First-principles data

The reaction Si-O + H2O → Si-OH + H-O of one molecule with one Si-O bond in amorphous SiO2 of ordinary density, built by bond switching (mean over 3 typical bonds) was studied in r²SCAN+rVV10 (remark: this method missed its lab check on reaction energies; the glass is a bond-switching model; at some sites the attacked bond doesn't fully break), where its energy of the product minus that of the free molecule plus the empty glass equals 0.40 eV.

Within r²SCAN+rVV10//rev-vdW-DF2, the reaction Ni(tmeda)Cl2* + SiCl3* → Ni(tmeda)Cl* + SiCl4* on Ni/Si-terminated NiSi(111) (tmeda: tetramethylethylenediamine) (remark: this method puts whole depositions too far uphill) is found to have a reaction energy for separately adsorbed reactants and products of -0.32 eV.